Calculated properties

Compound	Space group	Case	Functional	Remark	Energy relative to the Cm order with 48% unlike pairs [meV/atom]
magnesium zinc oxide (Mg3Zn4O7)	Cm	ordering with Cm symmetry, 43% of pairs unlike	PBE+D3(BJ)	doubtful: it includes the strain energy of another functional's geometry	0.907